Simulation summary

When the reaction Ru(tmm)(CO)3 → C7H5O3Ru* + H* (by C-H scission; Ru(tmm)(CO)3 = tricarbonyl(trimethylenemethane)ruthenium) at a full inhibitor layer of trimethylamine (bound by NMe3 → C3H8N* + ½ H2; 3.2 per nm²) on clean (0001) facet of Ru (1.57 nm² surface unit cell, gas-phase pressure of 10 Pa) is calculated with transition-state theory on rev-vdW-DF2//r2SCAN+rVV10 (remark: not checked against measurements; assumes that the H is carried off; with estimated vibrations), the log10(net TOF / s⁻¹) at 150 °C, without competing reactions is -10.2, the log10(net TOF / s⁻¹) at 250 °C, without competing reactions is -8.5 and the log10(net TOF / s⁻¹) at 350 °C, without competing reactions is -7.3.
When the reaction [CHO2]* + Hf(NMe2)4 → NMe2* + [CHO2]Hf(NMe2)3* (Hf(NMe2)4 = tetrakis(dimethylamido)hafnium) at a full inhibitor layer of HCOOH (bound by HCOOH → CHO2* + ½ H2; 6.7 per nm²) on bare Cu(111) (1.48 nm² cell, gas at 10 Pa) is calculated with transition-state theory on rev-vdW-DF2//r2SCAN+rVV10 (remark: not checked against measurements; a by-product's leaving isn't counted; from a constrained structure, not a true saddle; other bonds change too; the product can fall back, so it assumes a further step that takes 1 s; with estimated vibrations), the log10(net TOF / s⁻¹) at 150 °C, without competing reactions is -10.5, the log10(net TOF / s⁻¹) at 250 °C, without competing reactions is -9.6 and the log10(net TOF / s⁻¹) at 350 °C, without competing reactions is -8.9.
When the reaction N-[C4H8O]* + Hf(NMe2)4 → N-Hf(NMe2)3* + [C4H8O]NMe2* (Hf(NMe2)4 = tetrakis(dimethylamido)hafnium) at a full inhibitor layer of butanal (bound by butanal → C4H8O*; 0.9 per nm²) on amorphous Si3N4 with 4.3 NH2 and 4.3 NH per nm² (1.16 nm² cell, gas at 10 Pa) is calculated with transition-state theory on rev-vdW-DF2//r2SCAN+rVV10 (remark: not checked against measurements; its edge-sharing tetrahedra may be unusually reactive; one patch of a glass that a learned potential made; the product can fall back, so it assumes a further step that takes 1 s; the slab has a lower form; with estimated vibrations), the log10(net TOF / s⁻¹) at 150 °C, without competing reactions is -24.0, the log10(net TOF / s⁻¹) at 250 °C, without competing reactions is -20.9 and the log10(net TOF / s⁻¹) at 350 °C, without competing reactions is -20.0.
We ran transition-state theory on optB88-vdW//r2SCAN+rVV10 on the reaction Ru(dmbd)(CO)3 → Ru(dmbd)(CO)2* + CO* (Ru(dmbd)(CO)3 = tricarbonyl(2,3-dimethylbutadiene)ruthenium) on bare Mo(110) (1.12 nm² cell, gas at 10 Pa) (remark: r2SCAN+rVV10 missed its lab check on sticking probabilities; a lower path may exist; the product can fall back, so it assumes a further step that takes 1 s) and found that its log10(net TOF / s⁻¹) at 150 °C, without competing reactions is 0.6, its log10(net TOF / s⁻¹) at 250 °C, without competing reactions is 0.6, its log10(net TOF / s⁻¹) at 350 °C, without competing reactions is 0.5 and its log10(net TOF / s⁻¹) at 450 °C, without competing reactions is 0.5.
When the reaction O-H* + Mo(cht)(CO)3 → O-Mo(CO)3(cht·H)* (Mo(cht)(CO)3 = tricarbonyl(cycloheptatriene)molybdenum) at a full inhibitor layer of bis(dimethylamino)dimethylsilane (bound by SiMe2(NMe2)2 + H* → SiC4H12N* + C2H7N; 2.1 per nm²) on amorphous SiO2 with 4.1 OH per nm² (1.45 nm² cell, gas at 10 Pa) is calculated with transition-state theory on rev-vdW-DF2//r2SCAN+rVV10 (remark: not checked against measurements; one patch of a glass that a learned potential made; the product can fall back, so it assumes a further step that takes 1 s; the slab has a lower form; with estimated vibrations), the log10(net TOF / s⁻¹) at 150 °C, without competing reactions is -21.5, the log10(net TOF / s⁻¹) at 250 °C, without competing reactions is -20.1 and the log10(net TOF / s⁻¹) at 350 °C, without competing reactions is -19.1.
When the reaction OH* + AcOH → OAc* + H2O (AcOH = acetic acid) on TiN(111) + 1 ML O (next-layer N sites) + 1/3 ML H (on O) (0.93 nm² surface unit cell, gas-phase pressure of 10 Pa) is calculated with transition-state theory on r2SCAN+rVV10 (remark: this method missed its lab check on sticking probabilities; a lower path may exist; the saddle may be that of another motion), the log10(net TOF / s⁻¹) at 150 °C, without competing reactions is -20.4, the log10(net TOF / s⁻¹) at 250 °C, without competing reactions is -16.6, the log10(net TOF / s⁻¹) at 350 °C, without competing reactions is -14.1 and the log10(net TOF / s⁻¹) at 450 °C, without competing reactions is -12.2.
When the reaction Hf(NO3)4 → HfN4O12* (with its ring open) at a full inhibitor layer of bis(dimethylamino)dimethylsilane (bound by SiMe2(NMe2)2 → SiC4H12N* + C2H6N*; 1.3 per nm²) on clean (110) facet of W (1.48 nm² surface unit cell, gas-phase pressure of 10 Pa) is calculated with transition-state theory on r2SCAN+rVV10 (remark: not checked against measurements; a product has no bond to the surface, and might desorb; other bonds change too; the adsorbed precursor is ionized, so this holds only at about one per cell; with estimated vibrations), the log10(net TOF / s⁻¹) at 150 °C, without competing reactions is 4.1, the log10(net TOF / s⁻¹) at 250 °C, without competing reactions is 4.0 and the log10(net TOF / s⁻¹) at 350 °C, without competing reactions is 4.0.
We ran transition-state theory on r2SCAN+rVV10 on the reaction O-[C3H9Si]* + GaCl3 → O-GaCl2* + [C3H9Si]Cl at a full inhibitor layer of (dimethylamino)trimethylsilane (bound by SiMe3(NMe2) + H* → SiC3H9* + C2H7N; 2.7 per nm²), less one molecule per cell, on amorphous Al2O3 film surface with an areal OH density of 7.2/nm² (1.11 nm² surface unit cell, gas-phase pressure of 10 Pa) (remark: not checked against measurements; one patch of a glass that a learned potential made; the slab has a lower form; with estimated vibrations) and found that its log10(net TOF / s⁻¹) at 150 °C, without competing reactions is -11.6, its log10(net TOF / s⁻¹) at 250 °C, without competing reactions is -6.9 and its log10(net TOF / s⁻¹) at 350 °C, without competing reactions is -3.7.
When the reaction Hf(NMe2)4 → C8H23HfN4* + H* (by C-H scission; Hf(NMe2)4 = tetrakis(dimethylamido)hafnium) at a full inhibitor layer of trimethoxy(propyl)silane (bound by Si(nPr)(OMe)3 → SiC5H13O2* + CH3O*; 1.3 per nm²) on clean TiSi2(001) with the C54 structure (1.57 nm² surface unit cell, gas-phase pressure of 10 Pa) is calculated with transition-state theory on optB88-vdW//r2SCAN+rVV10 (remark: not checked against measurements; an unconfirmed saddle; assumes that the H is carried off; the slab has a lower form; with estimated vibrations), the log10(net TOF / s⁻¹) at 150 °C, without competing reactions is -7.9, the log10(net TOF / s⁻¹) at 250 °C, without competing reactions is -7.7 and the log10(net TOF / s⁻¹) at 350 °C, without competing reactions is -7.6.
We ran transition-state theory on HSE06-D3(BJ)//r2SCAN+rVV10 on the reaction [C5H7O2]* + HfCp(NMe2)3 → NMe2* + [C5H7O2]Hf(C5H5)(NMe2)2* (HfCp(NMe2)3 = (cyclopentadienyl)tris(dimethylamido)hafnium) at a full inhibitor layer of acetylacetone (enol) (bound by Hacac + OH* → C5H7O2* + H2O; 3.3 per nm²) on amorphous HfO2 film surface with an areal OH density of 6.7/nm² (1.19 nm² surface unit cell, gas-phase pressure of 10 Pa) (remark: not checked against measurements; a higher saddle may lie on the way; from a constrained structure, not a true saddle; one patch of a glass that a learned potential made; the product can fall back, so it assumes a further step that takes 1 s; with estimated vibrations) and found that its log10(net TOF / s⁻¹) at 150 °C, without competing reactions is -26.8, its log10(net TOF / s⁻¹) at 250 °C, without competing reactions is -24.9 and its log10(net TOF / s⁻¹) at 350 °C, without competing reactions is -24.1.
When the reaction Mo(CO)5* + H2 → Mo(CO)4(H2)* + CO on Si(100)-(2×1), with one H on each dimer atom, carrying the product of Mo(CO)6 → Mo(CO)5* + CO (1.18 nm² surface unit cell, gas-phase pressure of 10 Pa) is calculated with transition-state theory on r2SCAN+rVV10 (remark: not checked against measurements; a lower path may exist; the ligand could probably leave far faster unaided), the log10(net TOF / s⁻¹) at 150 °C, without competing reactions is -13.2, the log10(net TOF / s⁻¹) at 250 °C, without competing reactions is -9.7, the log10(net TOF / s⁻¹) at 350 °C, without competing reactions is -7.3 and the log10(net TOF / s⁻¹) at 450 °C, without competing reactions is -5.6.
We ran transition-state theory on r2SCAN+rVV10 on the reaction O-H* + HfCl4 → O-HfCl3* + HCl at a full inhibitor layer of 3-hexyne (bound by hexyne + H* → C6H11*; 2.8 per nm²), less one molecule per cell, on Cu2O(100) slab with 5.6 bridge-bonded OH per nm² (native Cu oxide model) (1.43 nm² surface unit cell, gas-phase pressure of 10 Pa) (remark: not checked against measurements; an unconfirmed saddle; other bonds change too; with estimated vibrations) and found that its log10(net TOF / s⁻¹) at 150 °C, without competing reactions is 4.2, its log10(net TOF / s⁻¹) at 250 °C, without competing reactions is 4.1 and its log10(net TOF / s⁻¹) at 350 °C, without competing reactions is 4.1.
We ran transition-state theory on r2SCAN+rVV10 on the reaction C3H9Si* + H2 → C3H10Si + H* at a full inhibitor layer of (dimethylamino)trimethylsilane (bound by SiMe3(NMe2) + H* → SiC3H9* + C2H7N; 3.0 per nm²) on hydroxylated m-ZrO2(-111) with 4.5 bridging OH/nm² (1.33 nm² surface unit cell, gas-phase pressure of 10 Pa) (remark: this method missed its lab check on layers' densities and losses; with estimated vibrations) and found that its log10(net TOF / s⁻¹) at 150 °C, without competing reactions is -22.1, its log10(net TOF / s⁻¹) at 250 °C, without competing reactions is -17.3, its log10(net TOF / s⁻¹) at 350 °C, without competing reactions is -14.1 and its log10(net TOF / s⁻¹) at 450 °C, without competing reactions is -11.7.